First-principles data

Ti3Si4C7 (R3m, no. 160) was studied in HSE06, where its E_f equals -0.2 eV atom⁻¹.
Within r2SCAN, Sr2PdCuAs4 (Amm2, no. 38) is found to have an E_f of -0.8 eV atom⁻¹.